Computed values

## sapphire (Al2O3), Cd dopant on an Al site, charge +1, spin 1, about C3 symmetry, nucleus: Al with 6 O at 1.82 to 1.96 Å, 1.9 Å from the atom with the most spin, mean of 3 alike
HSE06 results
quadrupole coupling eQVzz/h of ²⁷Al: -2.86 MHz
field-gradient asymmetry η: 0.35
net spin on the atom (in its Voronoi cell): -0.005 electrons
net s spin on the atom (in its PAW sphere): -0.001 electrons
net p spin on the atom (in its PAW sphere): -0.002 electrons
net d spin on the atom (in its PAW sphere): -0.001 electrons

## AlN, Zn dopant on an Al site, charge 0, spin 1/2, about C3v symmetry, nucleus: Al with 4 N at 1.87 to 1.90 Å, 1.9 Å from the atom with the most spin, mean of 3 alike
DD-PBE0 on HSE06 geometries results
quadrupole coupling eQVzz/h of ²⁷Al: 4.86 MHz
net spin on the atom (in its Voronoi cell): -0.003 electrons